We ran HSE06 (relaxed in HSE06) + transition-state theory with r2SCAN prefactors on oxygen vacancy, amorphous InGaZnO4, 270 K/ps cooling (mean across sites) (remark: a learned potential made the glass; not checked against measurements; leaves out hops that are too fast for the theory, which lowers the mean) and found that its lg(k/s⁻¹) of lowest-barrier vacancy hopping at 100 °C in charge state +2 is 3.9 and its lg(k/s⁻¹) of lowest-barrier vacancy hopping at 250 °C in charge state +2 is 6.4.